| Compound | Space group | System | Method | Result |
|---|---|---|---|---|
| Ca<sub>3</sub>AsClBr<sub>2</sub> | P4/mmm | - | PBEsol | minimum optical phonon frequency ω<sub>min</sub> at the Γ point (imaginary modes negative) 35.57 cm-1; mean high-frequency relative permittivity 5.091; static refractive index n(0) averaged over directions 2.256; birefringence (n<sub>e</sub> − n<sub>o</sub>) 0.055 |
| Cu<sub>3</sub>In | I4/mmm | on the lattice of Cu3Al | r2SCAN | minimum optical phonon frequency ω<sub>min</sub> at the Γ point (imaginary modes negative) 132.3 cm-1 |
| In<sub>3</sub>Ga<sub>2</sub>P<sub>3</sub>As<sub>2</sub> | Imm2 | +2% biaxial strain in the (001) plane, other dimensions held | r2SCAN | minimum optical phonon frequency ω<sub>min</sub> at the Γ point (imaginary modes negative) 52.80 cm-1 |
| RuSn<sub>2</sub> | I4/mcm | -0.8% biaxial strain in the (100) plane | HSE06 | minimum optical phonon frequency ω<sub>min</sub> at the Γ point (imaginary modes negative) 87.66 cm-1 |
| Zn<sub>2</sub>Cu | P4/nmm | -3.6% biaxial strain in the (001) plane, other dimensions held | PBEsol | minimum optical phonon frequency ω<sub>min</sub> at the Γ point (imaginary modes negative) 92.48 cm-1 |
| Sc<sub>4</sub>ZrTiIn<sub>6</sub> | I4/mmm | - | PET-OMat-S (machine-learned potential) | minimum optical phonon frequency ω<sub>min</sub> at the Γ point (imaginary modes negative) 66.10 cm-1 |
| W<sub>3</sub>MoSi<sub>8</sub> | P4/mmm | - | PBEsol | minimum optical phonon frequency ω<sub>min</sub> at the Γ point (imaginary modes negative) 92.11 cm-1; phonon contribution to the basal-plane electrical resistivity at 300 K 14.37 μΩ·cm; phonon contribution to the c-axis resistivity at 300 K 10.28 μΩ·cm; λ<sub>e</sub>-ph 0.091; 300 K electron mean free path 40.34 nm |
| Ta2Nb | I4/mmm | - | BEEF-vdW | minimum optical phonon frequency ω<sub>min</sub> at the Γ point (imaginary modes negative) 133.6 cm-1 |